Interstitial Fe in α-Al2O3 (R-3c) (charge +1, 3 unpaired electrons, no free-carrier scattering, 1e20 defects/cm³, averaged over directions) was studied in r²SCAN + T-matrix and Boltzmann transport (remark: this method missed its lab check on dopants that give free carriers; the defect's scattering is probably a little low; leaves out scattering by the defect's spin or reorientation), where its lattice thermal conductivity at 200 K equals 45.1 W/(m K), its lattice thermal conductivity at 400 K equals 21.1 W/(m K) and its lattice thermal conductivity at 600 K equals 14.6 W/(m K).

Si on Ga's site with added H near the interface of Al2O3 on GaN(0001) (6.1 Å into the GaN from interface 1, the Ga face, (0001), of GaN against Al2O3) was studied in HISS (remark: one site in one model; not checked against measurements), where its binding energy (positive if bound) relative to a free H atom (Fermi level at the CBM of GaN) equals 1.45 eV.

Within ωB97M-V//ωB97X-D3(BJ), the gas-phase ligand exchange Ru(acac)2(CO)2 + Al(CH3)3 → Ru(acac)(CH3)(CO)2 + Al(acac)(CH3)2 (acac: acetylacetonate) (remark: not checked against measurements) is found to have a reaction enthalpy at 298 K of -131.3 kJ/mol, a Gibbs energy of reaction at 100 °C and 1 bar of -135.1 kJ/mol, a Gibbs energy of reaction at 200 °C and 1 bar of -137.2 kJ/mol, a Gibbs energy of reaction at 300 °C and 1 bar of -139.4 kJ/mol and a Gibbs energy of reaction at 400 °C and 1 bar of -141.8 kJ/mol.

The reaction Ge-O-H* + ZrCl4 → Ge-O-ZrCl3* + HCl (next cycle's ligand exchange; following O-H* + GeCl4 → O-GeCl3* + HCl and then O-GeCl3* + H2O → O-GeCl2(OH)* + HCl and then O-GeCl2(OH)* + H2O → O-GeCl(OH)2* + HCl and then O-GeCl(OH)2* + H2O → O-Ge(OH)3* + HCl; the grafted Ge is bonded to one O of the surface) on α-cristobalite SiO2(101) with 4.9 single silanols per nm² (1.63 nm² cell) was studied in HSE06-D3(BJ)//r²SCAN+rVV10 (remark: not checked against measurements), where its adsorption energy before reaction (negative if bound) equals -1.59 eV, its reaction energy (from the separated reactants to the separated products) equals -0.35 eV, its reaction energy (from the separated reactants to the separated products, at the best site found) equals -0.65 eV, its reaction energy (from the separated reactants to the adsorbed products, before desorption) equals -0.81 eV and its desorption energy of the gaseous product equals 0.46 eV.

Within binary-encounter-Bethe (BEB) theory on G0W0 levels//ωB97X-D3(BJ), gaseous Ga(SiH3) (name: (silyl)gallium) (remark: not checked against measurements) is found to have an electron-impact ionization rate coefficient (Maxwellian electrons, kT = 2 eV) of 8.7e-16 m³/s, an electron-impact ionization rate coefficient (Maxwellian electrons, kT = 3 eV) of 4.7e-15 m³/s, an electron-impact ionization rate coefficient (Maxwellian electrons, kT = 5 eV) of 2.2e-14 m³/s and an electron-impact ionization rate coefficient (Maxwellian electrons, kT = 10 eV) of 8.7e-14 m³/s.

Within optB86b-vdW, a parallel bilayer of GaSe-type AlTe midway between AbbA BccB and AbbA CaaC stacking (sites lettered from the bottom, anions in capitals) (remark: not checked against measurements; sensitive to the choice of valence shells) is found to have an energy relative to AbbA BccB stacking of 18.50 meV per unit cell and an interlayer spacing between the facing atomic planes of 3.614 Å.

Mn on Zr's site in monoclinic ZrO2 (P21/c) (charge -1, spin 2, about C1 symmetry, nucleus: O with 3 Zr at 2.09 to 2.19 Å and 1 Mn at 2.28 Å, 2.28 Å from the atom with the most spin) was studied in r²SCAN on HSE06 geometries (remark: in a test radical the isotropic part was over 25% off the all-electron value), where its isotropic ¹⁷O hyperfine coupling a equals -12.3 MHz and its axial ¹⁷O hyperfine coupling b (A∥ = a + 2b) equals -1.83 MHz.

Within RPBE on r²SCAN geometries, Ni migration by the vacancy mechanism in Os (P63/mmc) (on Os's site, paired with a vacancy of Os) (remark: not checked against measurements) is found to have a migration barrier (within the (001) plane) of 2.65 eV, a upper bound on the migration barrier (in all three dimensions) of 2.79 eV, a top of the highest hop in which the guest moves (above the lowest guest-vacancy pair) of 1.75 eV and a solute-vacancy binding energy (positive if they attract) of 0.21 eV.

Ti at the Ga position in GaP (gallium(III) phosphide) (charge -1, spin 1, about Td symmetry, nucleus: Ga with 4 P at 2.33 to 2.37 Å, 3.87 Å from the atom with the most spin, mean of 12 alike) was studied in PBEsol on HSE06 geometries (remark: the isotropic part lacks core polarization), where its isotropic ⁶⁹Ga hyperfine coupling a equals 88.6 MHz and its axial ⁶⁹Ga hyperfine coupling b (A∥ = a + 2b) equals 1.18 MHz.

the Mo vacancy in C11b-MoSi2(001) (Si termination) (ideal cut, lowest-energy termination) was studied in DFT-PBEsol (remark: the same calculation in r2SCAN missed its lab check on pure metals' adatoms; a lower path may exist; this ideal face wouldn't be stable in equilibrium), where its migration barrier equals 2.98 eV.

Within DFT-r2SCAN, an O atom (bonded to 1 In, 2 Ga and 1 Zn; to 1 In, 1 Ga and 1 Zn without the defect; 3.16 Å from the defect) at interstitial H (charge -1; as a hydroxyl; nearest metals Ga at 2.4 Å, Zn at 2.6 Å, In at 2.8 Å, Ga at 3.0 Å and Ga at 3.1 Å) in amorphous In-Ga-Zn oxide (In:Ga:Zn = 2:3:1) (remark: not checked against measurements; a learned potential made the glass; metals trap two of the electrons, and in HSE06 such forms are almost never as stable as charge +1; includes a lasting rearrangement of the glass; without the cell's charged background, about 0.2 eV higher per unit of positive charge; with the core hole its sign may differ) is found to have an initial-state O 1s binding-energy shift (relative to its element's mean in the defect-free film) of 0.05 eV and an initial-state O 1s binding-energy shift (relative to the same atom without the defect) of -0.14 eV.

An In atom (bonded to 4 O; 3.78 Å from the defect) at an O vacancy holding two H (charge 0; as two H on metals; the missing O was bonded to 3 In and 1 Ga; nearest metals In at 1.9 Å, In at 2.1 Å, Ga at 2.4 Å, In at 2.5 Å and In at 3.9 Å) in amorphous indium gallium oxide with an atomic In:Ga ratio of 1:1 was studied in DFT-r2SCAN (remark: such values missed their lab check, which had only other elements; a learned potential made the glass), where its quadrupole coupling C_Q of ¹¹⁵In equals 387 MHz and its field-gradient asymmetry η equals 0.55.

Within RPBE//r²SCAN+rVV10, the reaction Hf(NH2)2* + 2 F* → Hf vacancy + HfF2(NH2)2(g) at a top Hf atom (originally bonded to 6 F) on HfF4(100) surface (1.52 nm² cell) (remark: not checked against measurements) is found to have a desorption energy of the etch product of 1.41 eV.

Within DFT-r2SCAN, a Ga atom (bonded to 5 O; 3.30 Å from the defect) at an O vacancy holding one H (charge -1; as H on metal; the missing O was bonded to 3 Ga; nearest metals Ga at 1.8 Å, Ga at 1.8 Å, Ga at 2.0 Å, Ga at 3.3 Å and Ga at 3.6 Å) in amorphous indium gallium oxide with an atomic In:Ga ratio of 1:5 (remark: such values missed their lab check; a learned potential made the glass; metals trap two of the electrons, and in HSE06 such forms are almost never as stable as charge +1) is found to have a quadrupole coupling C_Q of ⁷¹Ga of 7.7 MHz and a field-gradient asymmetry η of 0.64.

An O atom (bonded to 3 In and 1 Zn; 2.89 Å from the defect) at an O vacancy holding one H (charge -1; as H on metal; the missing O was bonded to 1 In and 2 Ga; nearest metals Ga at 1.6 Å, In at 1.7 Å, Ga at 2.1 Å, In at 3.5 Å and In at 3.6 Å) in amorphous phase of In-Ga-Zn-O with 4:1:1 cation stoichiometry was studied in DFT-r2SCAN (remark: not checked against measurements; a learned potential made the glass; it may ionize in a larger cell; metals trap two of the electrons, and in HSE06 such forms are almost never as stable as charge +1; without the cell's charged background, about 0.2 eV higher per unit of positive charge; with the core hole its sign may differ), where its initial-state O 1s binding-energy shift (relative to its element's mean in the defect-free film) equals 0.60 eV and its initial-state O 1s binding-energy shift (relative to the same atom without the defect) equals -0.06 eV.

A Mo atom (in F5Mo; bonded to 5 F, and to O of the surface) of reacted MoF6 (split into F5Mo (on Hf and O) and F (on Hf)) on fluorinated monoclinic HfO2(001) with 7.6 × 10¹⁴ bridging F atoms/cm² (coverage 0.95 per nm²) was studied in HSE06 ΔSCF on r²SCAN+rVV10 geometries (remark: its lab check passed, but had no case like this; one of several forms of this termination; the surface is metastable, as it has a lower form; its calibration, in a metal, may not carry over; other products may be lower; less sure, as electrons probably drifted into a level that the hole pulls down; functionals disagree widely; less sure for a transition metal in a compound), where its core-level Mo 3d5/2 binding energy (from the vacuum level of the adsorbate-free surface, calibrated to one measured line) equals 242.17 eV.